When a (221)-oriented Ni2NbIn surface in No. 225 (no spin) is calculated with DFT (r2SCAN), the surface energy is 1.91 J/m2.
When a (11-20)-oriented Rb2In4O7 surface in No. 162 is calculated with DFT (r2SCAN), the surface energy is 0.85 J/m2.
When a (21-30)-oriented Cu5Si surface in No. 189 is calculated with DFT (r2SCAN), the surface energy is 1.46 J/m2.
We ran DFT (r2SCAN) on a (001)-oriented RbFe2P2 surface in No. 139 (no spin) and found that its surface energy is 0.43 J/m2.
We ran DFT (r2SCAN) on a (219)-oriented Ti2Ta3Mo4 surface in No. 139 and found that its surface energy is 2.81 J/m2.
When a (11-20)-oriented Ba4IrO6 surface in No. 167 is calculated with r2SCAN+rVV10, the surface energy is 0.87 J/m2.
When the (111) surface of SrV3O7 in Pmmn is calculated with r2SCAN+U (remark: perhaps lowered by a distortion), the surface energy is 0.81 J/m2.
When the (100) surface of CaLa2S4 in I-42d is calculated with DFT (r2SCAN), the surface energy is 0.68 J/m2.
We ran DFT (r2SCAN) on a (113)-oriented NbCuSi2 surface in No. 129 and found that its surface energy is 2.10 J/m2.
When a (40-1)-oriented Li6Ba2Mg surface in No. 12 is calculated with r2SCAN+rVV10, the surface energy is 0.50 J/m2.
When a (321)-oriented CsCl-type ThBi surface is calculated with DFT (r2SCAN), the surface energy is 0.73 J/m2.
When a (041)-oriented Fe2AlB2 MAB phase surface is calculated with DFT (r2SCAN), the surface energy is 2.25 J/m2.